Calculated properties

## TaO2, sheet
DFT-PBE results
WF: 6.8 eV